Simulation summary

We ran ωB97M-V//ωB97X-D3(BJ) on the BO + Cl⁺ dissociation channel of isolated BOCl⁺ (remark: not checked against measurements) and found that its dissociation energy at 0 K is 5.93 eV. When a free-standing 0.72 nm thick (110) film of Al3Sc (Pm-3m) (5 atomic layers, both faces Al-terminated, with 4.2 Cl atoms/nm² adsorbed in an ordered layer on the top face, 300 K, current along [1-10]) is calculated with r2SCAN meta-GGA (remark: not checked against measurements), the ballistic Landauer conductance per width is 4.58 G₀/nm, the ballistic conductance per unit area is 0.492 ×10¹⁵ S/m², the ballistic conductance per unit area relative to bulk is 0.860, the σ/σ_bulk in the constant relaxation time approximation with τ = τ_bulk is 0.578 and the ballistic conductance ratio G/G_clean (same crystallographic direction) is 0.754. When an N atom (bonded to 2 H and N, and to Ir of the surface) of intact adsorbed N2H4 on Ir(111) with one fcc-bound O atom per four top-layer Ir atoms (2×2 periodicity) (coverage = 0.98/nm2) is calculated with r2SCAN+rVV10, the bond length d(N-H) is 1.02 Å, the N–N bond length is 1.44 Å, the distance from adsorbate N to the bonded surface Ir atom is 2.13 Å and the height relative to the topmost heavy atom of the surface before adsorption is 1.0 Å. We ran r2SCAN-D4//ωB97X-D3(BJ) on the gas-phase dissociation n-C3F7I → n-C3F7 + I (parent molecule: heptafluoro-1-iodopropane) (remark: not checked against measurements) and found that its bond strength (BDE, 0 K) is 2.08 eV. We ran harmonic transition-state theory on rev-vdW-DF2 on the reaction Me-amd* + H2O* → HMe-amd* + OH* on Rh(111) (HMe-amd: N,N'-dimethylacetamidine, Me-amd: N,N'-dimethylacetamidinate) (remark: this method missed its lab check on barriers) and found that its log10(k_f/s⁻¹) at 200 °C, per site at unit coverages is 9.1, its log10(k_f/s⁻¹) at 300 °C, per site at unit coverages is 9.1, its log10(k_f/s⁻¹) at 400 °C, per site at unit coverages is 9.2 and its lg(k_rev/s⁻¹) at 300 °C, site-normalised, unit coverages is 12.4. When the gas-phase dissociative ionization e⁻ + AlMe2(Me-amd) → AlMe2⁺ + Me-amd + 2 e⁻ (Me-amd: N,N'-dimethylacetamidinato) is calculated with ωB97M-V//ωB97X-D3(BJ) (remark: not checked against measurements), the thermochemical threshold at 0 K is 11.20 eV. When a Si dangling bond (backed by three N) with Sb in place of the Si near the interface of SiO2 on Si3N4 (6.8 Å into the amorphous Si3N4 from interface 1) is calculated with r2SCAN meta-GGA (remark: one site in one model; not checked against measurements), the passivation reaction energy (negative if exothermic) exchanging atoms with rhombohedral Sb and Si (Fermi level at mid-gap of amorphous Si3N4) is 2.85 eV. We ran r2SCAN meta-GGA on Al diffusion via vacancies in hafnium mononitride (Fm3̄m) (N-site species + V_N pair, chemical-potential range cut off by elemental precipitation or spontaneous vacancies, stability against other compounds not imposed) (remark: this method missed its lab check; diffusion in real samples may be far faster) and found that its diffusion activation energy at the equilibrium vacancy concentration under Hf-rich conditions is 2.45 eV and its diffusion activation energy at the equilibrium vacancy concentration under N-rich conditions is 3.34 eV. We ran ωB97X-D3(BJ) on gaseous Ru(acac)⁺ (triplet, cation of: (acetylacetonato)ruthenium) and found that its center-to-ligand Ru-O separation is 1.911 Å and its ∠O–Ru–O is 98 °. When the gas-phase reaction MoOF4 + SiH3NHSiH3 → MoO(N(SiH3)2)F3 + HF (second reactant: a molecular model of an imide bridge; surface modeled: silicon nitride) is calculated with CCSD(T)//ωB97X-D3(BJ) (remark: not checked against measurements), the 298 K reaction enthalpy is 15.1 kJ/mol. We ran DFT (PBEsol) on carbon (Fd3̄m) (shear plane (001), shear direction [100], remaining stresses zero) and found that its shear stress based on instantaneous area at a shear strain γ of 1.4% is 8.05 GPa, its shear stress based on instantaneous area at a shear strain γ of 3.5% is 20.0 GPa, its shear stress based on instantaneous area at a shear strain γ of 7% is 39.7 GPa, its shear stress based on instantaneous area at a shear strain γ of 10.5% is 58.5 GPa, its shear stress based on instantaneous area at a shear strain γ of 14% is 76.1 GPa and its shear stress based on instantaneous area at a shear strain γ of 17.5% is 92.2 GPa. We ran r2SCAN+rVV10 on the etch step (*Si)(*SiH)2Si(OH) + H2O(g) → (*Si)(*SiH)Si(OH)2 + *SiH2 (H2O breaking the Si-Si chain bond) on Si(110), with one H on each top Si atom (1.25 nm² cell) (remark: this method missed its lab check on barriers) and found that its E_act (adsorbed reactants → TS) is 2.14 eV, its TS energy relative to isolated reactants is 1.76 eV and its activation energy of the reverse reaction is 1.54 eV. When titanium-doped tetragonal-phase Hf₀.₅Zr₀.₅O₂ (P42/nmc), doping level 6.25% of cation sites (0% biaxial strain relative to the polar phase's (111) plane, lowest-energy orientation for this phase, one Hf₁₅Zr₁₅Ti₂O₆₄ SQS cell) is calculated with r2SCAN+rVV10, the effective coordination number of oxygen is 3.2 and the average bond distance of O to its bonded neighbors is 2.118 Å. We ran ωB97M-V//ωB97X-D3(BJ) on the gas-phase ion-pair formation e⁻ + MoCp(allyl)(CO) → Mo(allyl)(CO)⁺ + Cp⁻ + e⁻ (remark: not checked against measurements; a ground state's spin is unsure) and found that its thermochemical threshold at 0 K is 9.12 eV. When SiMe3(NMe2) adsorbed on bare Ta(110) (coverage 0.81 per nm², intact) is calculated with r2SCAN+rVV10, the shortest adsorbate–surface N–Ta distance is 2.40 Å, the largest change in Si–N bond distance upon adsorption is 0.094 Å, the largest change in C–N bond distance upon adsorption is 0.042 Å and the largest change in C–H bond distance upon adsorption is 0.016 Å. When the reaction SiHCl3(g) → SiHCl2* + Cl* (dissociative adsorption) at the two atoms of one dimer (bare Si and bare Si) on hydrogen-covered Si(001)-(2×1) surface, apart from the reaction site, with one arsenic atom directly underneath that site (2.36 nm² slab cell) is calculated with rev-vdW-DF2//r2SCAN+rVV10 (remark: r2SCAN+rVV10 missed its lab check on barriers), the barrier height referenced to the adsorbed state is 0.28 eV, the E_TS relative to separated reactants is -0.11 eV, the reverse reaction barrier is 1.43 eV and the overall energy barrier (largest rise from any state to a later one) is 0.28 eV. When the reaction AlMe2(OiPr) → AlMe(OiPr)* + Me* (AlMe2(OiPr) = isopropoxodimethylaluminium) on bare Mo(110) (1.12 nm² cell, gas at 10 Pa) is calculated with transition-state theory on optB88-vdW//r2SCAN+rVV10 (remark: r2SCAN+rVV10 missed its lab check on sticking probabilities; a higher saddle may lie on the way), the base-10 logarithm of the per-site net rate in s⁻¹ at 150 °C, assuming no competing reactions is 4.4, the base-10 logarithm of the per-site net rate in s⁻¹ at 250 °C, assuming no competing reactions is 4.2, the base-10 logarithm of the per-site net rate in s⁻¹ at 350 °C, assuming no competing reactions is 3.7 and the base-10 logarithm of the per-site net rate in s⁻¹ at 450 °C, assuming no competing reactions is 3.3. We ran HSE06-D3(BJ)//r2SCAN+rVV10 on the etch step (*O)2SiF2 + HCl(g) → (*O)SiClF2 + *OH (HCl breaking the Si-O back bond) on amorphous SiO2 with 4.1 OH per nm² (at a site where one Si atom starts bonded to F at 1.58, F at 1.58, O at 1.59, O at 1.61 Å, 1.45 nm² cell) (remark: not checked against measurements; one patch of a glass that a learned potential made; one site of one small amorphous model; the reference surface relaxed to a lower form; the surface is metastable, as it has a lower form) and found that its adsorption energy E_ads prior to reaction, with negative values for exothermic adsorption is -0.36 eV, its product energy with respect to the separated reactants is 0.22 eV and its energy change of reaction from isolated reactants to product, best site found is -0.04 eV. We ran r2SCAN-D4//PBE0-D3(BJ) on the gas-phase reaction Ru(nacnac)3 → Ru(nacnac)2 + nacnac (nacnac: N,N'-dimethyl-2,4-pentanediiminato) (remark: not checked against measurements; a ground state's spin is unsure) and found that its bond dissociation energy at 298 K (as an enthalpy) is 304.4 kJ/mol. We ran HSE06 on r2SCAN geometries on an O atom (neighbours Zn at 1.85 Å (which has 3 O), Ga at 1.92 Å (4 O), Zn at 2.14 Å (4 O), In at 2.41 Å (6 O); 1.92 Å from the defect) at an O vacancy (charge +2; the missing O was bonded to 1 Ga and 2 Zn; nearest metals Zn at 2.0 Å, Zn at 2.0 Å, Ga at 2.6 Å, Ga at 2.9 Å and In at 3.7 Å) in non-crystalline InGaZnO₄ (remark: such values missed their lab check; a learned potential made the glass; includes a lasting rearrangement of the glass) and found that its NQCC C_Q for ¹⁷O is -3.99 MHz and its EFG asymmetry parameter η is 0.63. We ran r2SCAN+rVV10 on the band of the Hf-O stretch of O bonded to C and Hf (mixed with the torsion of NH2 bonded to Si; one mode per cell) at the reacting site after the step N-H* + Hf(MeCp)2Me(OMe) → N-Hf(MeCp)2(OMe)* + CH4 on β-phase Si₃N₄ (0001) surface with areal densities of 6.0 NH₂/nm² and 6.0 NH/nm² (lateral cell size 1.5 nm²) (remark: the product may have lower forms; less sure, as it couples to atoms that were held) and found that its proportion of the band due to the named motion is 60 %. When an O vacancy near the interface of SiO₂ on the (0001) and (000-1) faces of 4H-SiC (0.7 Å into the amorphous SiO2 from interface 2, the C face, (000-1), of 4H-SiC against SiO2, at a site bonded to 1 C + 1 Si, Fermi level at the VBM of 4H-SiC, against O2 molecules) is calculated with r2SCAN meta-GGA (remark: one site in one model; the defect moves or rebonds away from this site; not checked against measurements), the formation energy for a defect charge of -2 is 9.47 eV. We ran detailed balance with unit sticking on r2SCAN+rVV10//rev-vdW-DF2 on CoCl₂ on Si-terminated CoSi₂(111) (remark: the same calculation in rev-vdW-DF2 missed its lab check on binding energies) and found that its log10 k_des (s⁻¹) at 200 °C is -13.6, its log10 k_des (s⁻¹) at 300 °C is -8.2 and its log10 k_des (s⁻¹) at 400 °C is -4.4. We ran optB88-vdW//rev-vdW-DF2 on the reaction H2* → 2 H* on Ru(0001) precovered with 1.3 dmpd per nm² (1.59 nm² cell, dmpd: 2,4-dimethylpentadienyl) (remark: not checked against measurements) and found that its ΔE_r (each adsorbed species calculated separately) is -0.54 eV.